Calculated properties

formula; space group; case; theory; result
Al1 Ga2 O6 Sc1; R3; biaxially strained by -1.5% in the (0001) plane; MACE-MPA-0 (machine-learned potential); "total energy per atom referenced to zero strain 6.217 meV per atom; mean biaxial stress (tension positive) -6.683 GPa"
Al1 Ga2 N4 Y1; Pm; biaxially strained by -0.8% in the (001) plane; PET-OMAD-S (machine-learned potential); "total energy per atom referenced to zero strain 1.498 meV per atom; mean biaxial stress (tension positive) -2.303 GPa"
TlGaTe2; -; sheet, -1.5% uniaxial strain in its plane, at right angles to a shortest lattice vector; DFT (PBEsol); "total energy per atom referenced to zero strain 1.308 meV per atom; uniaxial stress as force per unit width (positive for tension) -0.687 N/m"
Al1 H4 Na1; I41/a; biaxially strained by -3% in the (001) plane; DFT (PBE); "total energy per atom referenced to zero strain 3.549 meV per atom; mean biaxial stress (tension positive) -1.583 GPa"
cubic BaTiO3; Pm-3m; +1.5% biaxial strain in the (110) plane; CHGNet 0.3.0 (machine-learned potential); "total energy per atom referenced to zero strain 5.515 meV per atom; mean biaxial stress (tension positive) 4.378 GPa"
B1 La1 N1 Ni1; P4/nmm; biaxially strained by +2.4% in the (110) plane; CHGNet 0.3.0 (machine-learned potential); "total energy per atom referenced to zero strain 7.402 meV per atom; mean biaxial stress (tension positive) 3.227 GPa"
CdZnSn2O6; R3; +1% biaxial strain in the (10-10) plane; DFT (PBEsol); "total energy per atom referenced to zero strain 1.372 meV per atom; mean biaxial stress (tension positive) 2.004 GPa"
Ge2 Hf1 O8 Zr1; P2; biaxially strained by -1% in the (100) plane; DFT (r2SCAN); "total energy per atom referenced to zero strain 1.946 meV per atom; mean biaxial stress (tension positive) -2.341 GPa"